Computed values

When the first intermediate in the aqueous cleavage of the Si-O bond of Si(OSiH3)F2-OSiH3 (a cluster model of SiO2) by water (3 further explicit waters, in pure water, associative path; at this point: adduct) is calculated with ωB97M-V/SMD//B3LYP-D4, the Si–O(leaving group) Wiberg bond index is 0.70, the q_IAO(central Si) is 1.97 e and the net atomic charge of the leaving O from IAO population analysis is -1.02 e. When tetrakis(dimethylamido)hafnium adsorbed on a full inhibitor layer of aniline (bound by aniline → C6H6N* + ½ H2; 4.3 per nm²), less one molecule per cell, on bare (110) face of NiAl (0.92 nm² supercell, gas pressure 10 Pa) is calculated with transition-state theory on r2SCAN+rVV10 (remark: not checked against measurements; crowded by its periodic images; with estimated vibrations), the log10 of the equilibrium fractional coverage of the molecular (non-dissociated) precursor state at 250 °C, ignoring its reactions is -8.1. When hexafluorobutadiene adsorbed on bare NiSi(010), in the setting Pnma, whose b is the shortest axis (adsorbed as the whole molecule, 0.89 per square nanometre) is calculated with r2SCAN+rVV10 (remark: the thin slab distorts; the surface is metastable, as it has a lower form; at best metastable, as a reacted form is lower in r2SCAN+rVV10), the shortest C(adsorbate)-Si(surface) bond length is 1.97 Å, the largest-magnitude change in C-C bond length on adsorption (signed) is 0.175 Å and the largest C-F bond length change upon adsorption is 0.072 Å. When an unsupported (111) thin film of fluorite-structured CeO2 (Fm-3m) with 5 cation layers (5 H2O(ads) per side per cell, cell area 51 Å²) is calculated with r2SCAN+rVV10 (remark: not checked against measurements), the mean cation–O bond length for 3-coordinate O at the surface is 2.28 Å, the average Bader charge of surface O_3c is -1.15 e, the mean cation–O bond length for 4-coordinate O at the surface is 2.35 Å, the average Bader charge of surface O_4c is -1.18 e, the average bond length of surface OH bonded to 1 metal atom is 2.47 Å and the mean QTAIM charge of surface OH with 1 nearest-neighbour cation is -0.69 e.